Simulation summary

α-cristobalite SiO2(101) with 4.9 single silanols per nm², reaction O-H* + AlMe2Cl → O-AlMeCl* + CH4 (first ligand exchange), 1.63 nm² cell; rev-vdW-DF2//r²SCAN+rVV10 (remark: r2SCAN+rVV10 missed its lab check on barriers); ΔE‡ (from the adsorbed state) 0.65 eV; E<sub>TS</sub> − E(separated reactants) -0.63 eV; reverse barrier from the adsorbed products 2.13 eV